Compound & Symmetry & Case & Method & Remark & Result \\
\hline
Se$_{10}$Sn$_3$Ti$_2$ & P$\bar{1}$ & substitutional bismuth impurity at the selenium site (BiSe) (site 2 of 5), on 1 of 20 sublattice sites & rVV10 & doubtful: a label or description may not fit the structure that was computed & average distance from the dopant site to its 3 nearest neighbors 2.847 Å \\
4H(b)-Se$_2$Ta & - & substitutional bromine impurity at the selenium site (BrSe) (site 2 of 2), on 1 of 32 sublattice sites & r2SCAN+D3(BJ) & doubtful: the cells may differ in a second way, such as a distortion that only some of them made, so their differences needn't come from the stated change & average distance from the dopant site to its 3 nearest neighbors 2.723 Å \\
BiPd$_2$Te$_3$ & P$\bar{3}$m1 & substitutional molybdenum impurity at the bismuth site (MoBi), on 1 of 6 sublattice sites & r2SCAN & - & average distance from the dopant site to its 3 nearest neighbors 2.756 Å; relative change in mean atomic volume 0.313 % \\
BiNa$_2$O$_4$Sb & C2 & substitutional chlorine impurity at the oxygen site (ClO) (3-fold site), on 1 of 16 sublattice sites & r2SCAN & - & average distance from the dopant site to its 3 nearest neighbors 2.703 Å; relative change in mean atomic volume 5.738 % \\